## Ru [P6_3/mmc], atomic nitrogen adsorbed on the (0001) surface, dense-packed B step with triangular microfacets, non-reconstructed (01-19) vicinal with an A-B-A-B step sequence and 10.5 Å mean step spacing, hcp-site N* at the step, bound to 1 Ru_edge and 2 Ru_terrace, one every 8.1 Å of step
r2SCAN+rVV10 on rescaled PBEsol geometries results
remark: not checked against measurements
energy relative to the most stable terrace site: 0.34 eV

## Cu [Fm-3m], atomic fluorine adsorbed on the (100) surface, stepped (9 -1 1) surface without reconstruction, 11.4 Å terraces, step edges parallel to [011], one F for every 7.6 Å of step, at the terrace center and 4-fold coordinated by terrace Cu
r2SCAN+rVV10 on rescaled PBEsol geometries results
remark: not checked against measurements
energy relative to the most stable terrace site: 0.00 eV